Simulation summary

According to r2SCAN+rVV10//rev-vdW-DF2, the reaction cyclo[CCHCHCHCH]* → CHCHCHCHC* on Al/Cu-terminated η2-CuAl(001) (axes b < c < a) (remark: not checked against measurements) has a reaction energy for separately adsorbed reactants and products of 1.04 eV.
At the ωB97M-V//r2SCAN+rVV10 level, the reaction O-H* + AlMe2(OiPr) → O-AlMe(OiPr)* + CH4 (first ligand exchange) on monoclinic ZrO$_{2}$($\bar{1}$11) with a hydroxylated surface: terminal OH 2.3 nm⁻², bridging OH 2.3 nm⁻², H$_{2}$O 2.3 nm⁻² (1.33 nm² cell) (remark: not checked against measurements) shows a reaction energy from separated reactants to separated products of -4.00 eV, an energy of the separated products relative to the separated reactants, at the best site found of -4.12 eV, an E$_{rxn}$ with the gaseous product still adsorbed, relative to the separated reactants of -4.28 eV and an energy of desorption of the gaseous product of 0.27 eV.
At the r2SCAN+rVV10//rev-vdW-DF2 level, the elementary step Ir(CH$_{3}$C(O)CHC(CH$_{2}$)O)(acac)2* -> Ir(acac)2* + CH$_{3}$C(O)CHC(CH$_{2}$)O* over Ir(100) (acac: acetylacetonate) (remark: this method puts whole depositions too far uphill) shows a reaction energy for separately adsorbed reactants and products of -1.28 eV.
According to r2SCAN+rVV10//rev-vdW-DF2, the reaction cyclo[CCCHCHCHCH]* → cyclo[CCCCHCHCH]* + H* on Si-terminated tetragonal WSi2(112) precovered with 14.5 Si per nm² (1.24 nm² cell) (remark: not checked against measurements; the surface itself rearranges; an adsorbed state may be short-lived; the layer rearranges into a lower form than its reference; the search may have missed a lower arrangement of the layer) has a reaction energy for separately adsorbed reactants and products of 0.17 eV.
According to rev-vdW-DF2, HCN* → CH* + N* on the Mo/Si-terminated (110) surface of tetragonal MoSi$_{2}$ (remark: not checked against measurements) has a reaction energy for separately adsorbed reactants and products of -1.21 eV.
At the RPBE//rev-vdW-DF2 level, the reaction Ti(CH3)2Cp2* + H* → Ti(CH3)2(Cp)* + CpH* on Si/Ti-terminated C54-TiSi2(131) (axes a < b < c) (remark: this method puts whole depositions too far uphill) shows a reaction energy for separately adsorbed reactants and products of -0.69 eV.
At the RPBE//r2SCAN+rVV10 level, the reaction C2H5* + H* → C2H6(g) (recombinative desorption) at two bonded surface atoms (Ga-C2H5 and Sb-H) on otherwise clean GaSb(110) (1.58 nm² cell) (remark: not checked against measurements) shows an E$_{rxn}$ to fully separated products of -0.92 eV, a ΔE$_{r}$ to the adsorbed product state, prior to desorption of -0.75 eV and an energy of desorption of the gaseous product of -0.17 eV.
At the rev-vdW-DF2 level, Hf(NH)I$_{3}$* → Hf(NH)I$_{2}$* + I* on Hf/N-terminated HfN(100) (remark: this method puts whole depositions too far uphill) shows a reaction energy for separately adsorbed reactants and products of 0.54 eV.
At the RPBE//r2SCAN+rVV10 level, the reaction O-H* + Ni(acac)2 → O-Ni(acac)* + Hacac (first ligand exchange) on hydroxylated α-Al$_{2}$O$_{3}$ substrate, (0001) face, bridging OH site density 15.3 nm⁻² (1.37 nm² cell) (remark: not checked against measurements) shows a reaction energy from separated reactants to separated products of 1.46 eV, an energy of the separated products relative to the separated reactants, at the best site found of 1.36 eV, an E$_{rxn}$ with the gaseous product still adsorbed, relative to the separated reactants of 1.80 eV and an energy of desorption of the gaseous product of -0.34 eV.
At the RPBE//r2SCAN+rVV10 level, the etch step (*Ge)2(*GeH)GeBr + HBr(g) → (*Ge)(*GeH)GeBr2 + *GeH (HBr breaking the Ge-Ge back bond) on germanium (100) surface in the 2×1 reconstruction with one hydrogen atom at each end of every dimer (1.28 nm² cell) (remark: not checked against measurements) shows a ΔE (separated reactants → product) of 0.56 eV.
At the rev-vdW-DF2 on r2SCAN+rVV10 geometries level, the reaction Si-Si + CH3OH → Si-OCH3 + H-Si of one molecule with one Si-Si bond in hydrogenated a-Si containing 10 atomic percent hydrogen (represented by H$_{12}$Si$_{108}$) (mean over 3 typical bonds) (remark: the same calculation in r2SCAN+rVV10 missed its lab check on reaction energies; a learned potential made the glass; some cells of the glass have a lower form; many such bonds gave no path; at some sites the attacked bond doesn't fully break; at some sites the search may have missed a lower form) shows an energy of reaction from the separated gas molecule and glass, negative when energetically favored of 1.54 eV.
According to RPBE//rev-vdW-DF2, the dissociation of adsorbed CH$_{3}$CH$_{2}$I into adsorbed C$_{2}$H$_{5}$ and I on F-precovered Ru(0001) (11.8 F atoms per nm²) (1.02 nm² cell) (remark: not checked against measurements; the layer rearranges into a higher form than its reference, and a lower one may exist) has a reaction energy for separately adsorbed reactants and products of 1.08 eV.